B2GP-PLYP-D3(BJ)//ωB97X-D3(BJ) gives gaseous SnEt2Cl (name: chlorodiethyltin) (remark: not checked against measurements) a vertical ionisation energy (VIE) of 7.61 eV, an IP_ad of 6.72 eV, an EA_v of 1.62 eV, an adiabatic electron affinity (EA_a) of 2.28 eV and a VDE of the anion of 2.68 eV.